otherwise unpassivated InN(10-10) surface, reaction OH* + H* → O* + H2(g) (elimination from an adsorbed fragment; the group's H leaves with the other site's H) at two bonded surface atoms (In-OH and N-H), cell cross-section 1.61 nm² parallel to the surface
functional: HSE06-D3(BJ)//r2SCAN+rVV10
remark: not checked against measurements; its electronic state is in doubt; the path's product lies well above the lowest; the surface rearranged as it relaxed
reaction energy (to the adsorbed products, before desorption): 5.01 eV
desorption energy of the gaseous product: 0.14 eV

the reaction SiH3Cl* → SiH2Cl* + H* on Co/Si-terminated CoSi(100) precovered with 4.3 PF3 per nm², 1.17 nm² cell
functional: RPBE//rev-vdW-DF2
remark: not checked against measurements; it may split as it lands
reaction energy (each species adsorbed separately): 0.11 eV

a-ZrSiO4, reaction Zr-O + NH3 → Zr-NH2 + H-O of one molecule with one Zr-O bond, reaction at one typical 2.19 Å bond, where the attacked Zr has 7 O ligands and the departing O binds 1 Si and 2 Zr at 102° and 105° to that bond
functional: r2SCAN+rVV10
remark: this method missed its lab check on reaction energies; a learned potential made the glass; other bonds change too; the search is unsure in glasses with a metal; includes a lasting rearrangement of the glass
reaction energy (from the free gas and the empty glass, negative if favourable): 0.51 eV

reaction HCl* → Cl* + H* on Si-terminated PtSi(011) (axes b < a < c) precovered with 6.3 Cl per nm², 1.58 nm² of surface per periodic cell
functional: RPBE//rev-vdW-DF2
remark: not checked against measurements; the layer rearranges into a higher form than its reference, and a lower one may exist; the surface itself rearranges
reaction energy (each species adsorbed separately): 0.52 eV